skippenite (Bi2Se2Te)
functional: HISS+SOC
remark: doubtful
calculated HOMO-LUMO gap: 0.337 eV

orthorhombic SrHfO3 [Cmcm], Ru substituting for Sr (4-fold site), site fraction 1/8
functional: DFT-HSE06
calculated HOMO-LUMO gap: 2.800 eV
total spin moment ms of the cell: 4 μ_B
largest single-site spin moment (m_max): 2.800 μ_B

trigonal In2NP [P3m1], neutral interstitial H atom, calculated in a cell of 32 atoms
functional: DFT-PBEsol
calculated HOMO-LUMO gap: 0.000 eV

trigonal InAl2As2Sb [P3m1], S substituting for As (site 3 of 4), site fraction 1/12
functional: DFT-HSE06
calculated HOMO-LUMO gap: 0.000 eV

CdSnP2 chalcopyrite, Se substituting for Cd, Se doping level: 25%
functional: WC
calculated HOMO-LUMO gap: 0.099 eV

rhombohedral ZnSb2Te [R3m], neutral interstitial H atom, calculated in a cell of 28 atoms
functional: HSE06+D3(BJ)
calculated HOMO-LUMO gap: 0.000 eV

rhombohedral ordered Cd0.5Hg0.5S0.25Te0.75 [R3m], Se substituting for S, site fraction 1/4
functional: DFT-HSE06
calculated HOMO-LUMO gap: 0.146 eV

GeSi13 [Imm2], neutral Si vacancy (site 5 of 7), 70-atom cell
functional: SG4
calculated HOMO-LUMO gap: 0.000 eV

tetragonal ordered PbSe0.375Te0.625 [P-4m2], Au substituting for Pb (site 1 of 4), site fraction 1/16
functional: DFT-PBEsol
calculated HOMO-LUMO gap: 0.000 eV
calculated largest gap near EF: 0.327 eV

rhombohedral CaCr2HfO6 [R3], neutral Cr monovacancy (site 2 of 2), calculated in a cell of 40 atoms
functional: HISS
calculated HOMO-LUMO gap: 3.646 eV
total spin moment ms of the cell: 0.000 μ_B
largest single-site spin moment (m_max): 2.581 μ_B

triclinic Li4TeO5 [P-1], N substituting for O (site 5 of 5), site fraction 1/20
functional: PBEsol+D3(BJ)
calculated HOMO-LUMO gap: 0.676 eV

monoclinic HfMoSb4 [Cm]
functional: DFT-HSE06
calculated HOMO-LUMO gap: 0.061 eV